Simulation summary

HSE run on orthorhombic InAl3N2As2 (space group Cmm2) (remark: doubtful: it includes the strain energy of another functional's geometry) finished: enthalpy of formation = -0.47 eV atom⁻¹
r²SCAN+rVV10 run on trigonal Ni2Co4Al3 (space group P-3m1) finished: enthalpy of formation = -0.21 eV atom⁻¹